formula; space group; system; theory; result
orthorhombic ZnGeN₂(110) slab; -; top layer ZnN, then Zn; r2SCAN; "out-of-plane displacement of outer nitrogen atoms (positive away from the slab centre) 0.16 Å; out-of-plane displacement of outer zinc atoms (positive away from the slab centre) -0.12 Å"
rutile VO₂(110) slab; P4₂/mnm; top layer O, then V₂O₂; r2SCAN; out-of-plane displacement of outer oxygen atoms (positive away from the slab centre) 0.10 Å
GeVO4; I41md; (100) surface, ending in O over GeVO2; r2SCAN+U; out-of-plane displacement of outer oxygen atoms (positive away from the slab centre) 0.01 Å
CrP₃O₉(001) slab; P2₁/c; top layer O (out of 3 O), then CrO (out of CrO₃), O, O, P, P, half a layer of O, O, O (out of CrO₂), 2 O (out of 3 O) and P; r2SCAN+U; out-of-plane displacement of outer oxygen atoms (positive away from the slab centre) -0.05 Å
Bi2OSe2; P4/nmm; (001) surface, ending in Se over Bi; r2SCAN+rVV10; out-of-plane displacement of outer selenium atoms (positive away from the slab centre) 0.12 Å
Ba₂SnTe₂S₂(101̄) slab; P2₁/m; top layer Ba, then Te; r2SCAN+rVV10; out-of-plane displacement of outer barium atoms (positive away from the slab centre) -0.25 Å
NiGe₂(001) slab; Cmce; top layer half a layer of Ge, then Ge; r2SCAN; out-of-plane displacement of outer germanium atoms (positive away from the slab centre) -0.30 Å
Ba2GeTe2S2; P21/m; (10-1) surface, ending in Ba over Te and 2 S; r2SCAN+rVV10; out-of-plane displacement of outer barium atoms (positive away from the slab centre) -0.26 Å